| crystal | space group | case | method | remark | result |
|---|---|---|---|---|---|
| TiMoSeTe₃ | P6̄m2, no. 187 | fixed NbMoSeTe₃ cell | LAK | - | density of states within about 0.4 eV of the Fermi level 0.442 states/eV per atom |
| PdNi₁₂Ag₃ | P4/mmm, no. 123 | - | PBEsol+DMFT | - | calculated band gap 0.0 eV |
| FeRhCu | P4/nmm | - | MACE-MPA-0 (machine-learned potential) | without LO-TO splitting | highest zone-center phonon 214 cm-1 |
| Ba₂CdSeO₆ | Fm3̄m, no. 225 | - | HSEsol | - | electron effective mass 0.24 m_e |